DFT results

[r2SCAN] Ti3GaO (Cmcm): plasma frequency ωp = 3.21 eV, RMS Fermi velocity = 2.82 ×10⁵ m/s, figure of merit ρ0λ = 14.4 ×10⁻¹⁶ Ω m², ħω_p,min = 1.93 eV, maximum plasma frequency = 4.59 eV, product of resistivity and electron mean free path along the most favourable axis = 7.33 ×10⁻¹⁶ Ω m²
[r2SCAN] Mg2Pd3Ag (No. 65): plasma frequency ωp = 6.10 eV, RMS Fermi velocity = 9.75 ×10⁵ m/s, figure of merit ρ0λ = 13.8 ×10⁻¹⁶ Ω m², ħω_p,min = 5.63 eV, maximum plasma frequency = 6.83 eV, product of resistivity and electron mean free path along the most favourable axis = 11.5 ×10⁻¹⁶ Ω m²
[r2SCAN] ZrNb2Al5 (No. 139): plasma frequency ωp = 3.85 eV, RMS Fermi velocity = 5.02 ×10⁵ m/s, figure of merit ρ0λ = 18.2 ×10⁻¹⁶ Ω m², ħω_p,min = 2.66 eV, maximum plasma frequency = 4.32 eV, product of resistivity and electron mean free path along the most favourable axis = 15.1 ×10⁻¹⁶ Ω m²
[r2SCAN] Y2AgGe (No. 38): plasma frequency ωp = 2.53 eV, RMS Fermi velocity = 3.77 ×10⁵ m/s, figure of merit ρ0λ = 30.4 ×10⁻¹⁶ Ω m², ħω_p,min = 1.83 eV, maximum plasma frequency = 3.51 eV, product of resistivity and electron mean free path along the most favourable axis = 17.4 ×10⁻¹⁶ Ω m²
[r2SCAN] La2MgIr4P3 (No. 115): plasma frequency ωp = 2.95 eV, RMS Fermi velocity = 4.18 ×10⁵ m/s, figure of merit ρ0λ = 24.7 ×10⁻¹⁶ Ω m², ħω_p,min = 2.74 eV, maximum plasma frequency = 3.05 eV, product of resistivity and electron mean free path along the most favourable axis = 23.5 ×10⁻¹⁶ Ω m²
[r2SCAN+rVV10] Th4SiPTe2 (P2/m): plasma frequency ωp = 3.21 eV, RMS Fermi velocity = 4.02 ×10⁵ m/s, figure of merit ρ0λ = 20.8 ×10⁻¹⁶ Ω m², ħω_p,min = 2.04 eV, maximum plasma frequency = 3.78 eV, product of resistivity and electron mean free path along the most favourable axis = 15.5 ×10⁻¹⁶ Ω m²
[r2SCAN] Mg4RhAg3 (No. 123): plasma frequency ωp = 6.25 eV, RMS Fermi velocity = 9.57 ×10⁵ m/s, figure of merit ρ0λ = 12.8 ×10⁻¹⁶ Ω m², ħω_p,min = 5.47 eV, maximum plasma frequency = 6.60 eV, product of resistivity and electron mean free path along the most favourable axis = 11.4 ×10⁻¹⁶ Ω m²
[r2SCAN] LaMnSe3 (No. 62): plasma frequency ωp = 1.31 eV, RMS Fermi velocity = 2.18 ×10⁵ m/s, figure of merit ρ0λ = 70.7 ×10⁻¹⁶ Ω m², ħω_p,min = 1.01 eV, maximum plasma frequency = 1.51 eV, product of resistivity and electron mean free path along the most favourable axis = 55.3 ×10⁻¹⁶ Ω m²
[r2SCAN] Ca3Ni2Cu2As4 (P-3m1): plasma frequency ωp = 3.17 eV, RMS Fermi velocity = 4.52 ×10⁵ m/s, figure of merit ρ0λ = 24.2 ×10⁻¹⁶ Ω m², ħω_p,min = 0.45 eV, maximum plasma frequency = 3.86 eV, product of resistivity and electron mean free path along the most favourable axis = 16.3 ×10⁻¹⁶ Ω m²
[r2SCAN] LuNiGe3 (No. 65): plasma frequency ωp = 4.28 eV, RMS Fermi velocity = 7.19 ×10⁵ m/s, figure of merit ρ0λ = 20.7 ×10⁻¹⁶ Ω m², ħω_p,min = 2.60 eV, maximum plasma frequency = 5.02 eV, product of resistivity and electron mean free path along the most favourable axis = 15.3 ×10⁻¹⁶ Ω m²
[r2SCAN+rVV10] VBSe3 (No. 148): plasma frequency ωp = 1.76 eV, RMS Fermi velocity = 2.16 ×10⁵ m/s, figure of merit ρ0λ = 42.1 ×10⁻¹⁶ Ω m², ħω_p,min = 1.51 eV, maximum plasma frequency = 2.16 eV, product of resistivity and electron mean free path along the most favourable axis = 39.3 ×10⁻¹⁶ Ω m²
[r2SCAN] YZnIn (No. 44): plasma frequency ωp = 3.14 eV, RMS Fermi velocity = 4.25 ×10⁵ m/s, figure of merit ρ0λ = 25.4 ×10⁻¹⁶ Ω m², ħω_p,min = 2.46 eV, maximum plasma frequency = 3.44 eV, product of resistivity and electron mean free path along the most favourable axis = 21.6 ×10⁻¹⁶ Ω m²
[r2SCAN] Ac2Pd2Au (No. 65): plasma frequency ωp = 4.28 eV, RMS Fermi velocity = 5.54 ×10⁵ m/s, figure of merit ρ0λ = 16.0 ×10⁻¹⁶ Ω m², ħω_p,min = 4.18 eV, maximum plasma frequency = 4.37 eV, product of resistivity and electron mean free path along the most favourable axis = 15.3 ×10⁻¹⁶ Ω m²
[r2SCAN] Zn3InGa3 (No. 194): plasma frequency ωp = 6.76 eV, RMS Fermi velocity = 9.71 ×10⁵ m/s, figure of merit ρ0λ = 11.1 ×10⁻¹⁶ Ω m², ħω_p,min = 6.09 eV, maximum plasma frequency = 7.94 eV, product of resistivity and electron mean free path along the most favourable axis = 8.55 ×10⁻¹⁶ Ω m²
[r2SCAN] Ti4Nb3 (No. 139): plasma frequency ωp = 4.15 eV, RMS Fermi velocity = 3.12 ×10⁵ m/s, figure of merit ρ0λ = 9.56 ×10⁻¹⁶ Ω m², ħω_p,min = 2.10 eV, maximum plasma frequency = 4.86 eV, product of resistivity and electron mean free path along the most favourable axis = 6.99 ×10⁻¹⁶ Ω m²
[r2SCAN] ZrNi2Ga3 (No. 191): plasma frequency ωp = 4.61 eV, RMS Fermi velocity = 5.61 ×10⁵ m/s, figure of merit ρ0λ = 13.6 ×10⁻¹⁶ Ω m², ħω_p,min = 4.53 eV, maximum plasma frequency = 4.65 eV, product of resistivity and electron mean free path along the most favourable axis = 13.2 ×10⁻¹⁶ Ω m²